one added water molecule (whole or as two hydroxyls) in amorphous In-Ga oxide (In:Ga = 1:2) | r²SCAN (remark: a learned potential made the glass; not checked against measurements, and a related check on crystals missed) | standard deviation over sites beside voids of the energy as two hydroxyls less that as the whole molecule 0.52 eV
water interstitial (H2O or 2 OH) in a-InGaZnO$_4$ (low density, 5.24 g cm⁻³) | HSE (remark: a learned potential made the glass; not checked against measurements, and a related check on crystals missed) | standard deviation over sites beside voids of the energy as two hydroxyls less that as the whole molecule 0.19 eV
one absorbed water molecule (undissociated or split into a hydroxyl pair) in an amorphous oxide with cation ratio In:Ga:Zn = 5:1:3 | HSE06 (relaxed in HSE06) (remark: a learned potential made the glass; not checked against measurements, and a related check on crystals missed) | standard deviation over sites beside voids of the energy as two hydroxyls less that as the whole molecule 0.46 eV
one added water molecule (whole or as two hydroxyls) in amorphous In-Ga oxide (In:Ga = 3:1) | r²SCAN (remark: a learned potential made the glass; not checked against measurements, and a related check on crystals missed) | standard deviation over sites beside voids of the energy as two hydroxyls less that as the whole molecule 0.54 eV
one absorbed water molecule (undissociated or split into a hydroxyl pair) in an amorphous oxide with cation ratio In:Ga:Zn = 4:2:3 | DD-PBE0 (remark: a learned potential made the glass; not checked against measurements, and a related check on crystals missed) | standard deviation over sites beside voids of the energy as two hydroxyls less that as the whole molecule 0.29 eV